{"formula": "B2S", "sg": "P-3m1", "xc": "DFT (r2SCAN)", "bulk modulus B0 [GPa]": 166}